| compound | system | theory | remark | surface stress along the 5.04 Å cell edge (tensile positive) [N/m] | surface stress component perpendicular to the 5.04 Å axis (positive in tension) [N/m] | shear surface stress abs(f12) (axis 1 along the 5.04 Å lattice vector) [N/m] |
|---|---|---|---|---|---|---|
| isolated slab with 7 metal-atom layers built from bulk antipolar Pbca HfO2 in the (210) orientation | orientation given in the axes of a 10.0 × 5.2 × 5.0 Å cell, both faces clean | r²SCAN+rVV10 | not checked against measurements | -1.92 | 3.90 | 0.00 |